AmMn2Eu3O8 (Amm2)
functional: r²SCAN+U
theoretical VBM–CBM gap: 0.0 eV

AlEuNaH6 (F-43m)
functional: r²SCAN+U
⟨μ_spin(Eu)⟩ including induced moments: 7 Bohr magnetons

In3PdIr2Y3 (P-62m)
functional: DFT-r2SCAN
real permittivity ε′ at 633 nm: 1.4
dielectric loss factor ε″ at 633 nm wavelength: 14

Cs2AcIO6 (R-3m)
functional: DFT-HSE06
theoretical smallest direct gap: 4.06 eV
theoretical band gap including spin-orbit coupling: 4.07 eV
theoretical E_g^dir (with SOC): 4.07 eV